SiPN3 (space group Cc)
functional: HSE06
theoretical electronic band gap: 5.8 eV

Hf4O7(TeO3) (space group P21)
functional: HSE06
theoretical electronic band gap: 4.5 eV

BSCl (space group Pnma)
functional: HSE06
theoretical electronic band gap: 3.9 eV

Ga3BSe6 (space group P31m)
functional: r²SCAN+rVV10
theoretical electronic band gap: 0.5 eV